At the rev-vdW-DF2 level, ZnEt2 adsorbed on bare Cu(100) (adsorbed without dissociation, 0.99/nm²) shows a length of the shortest adsorbate-to-surface Zn-Cu bond of 2.50 Å.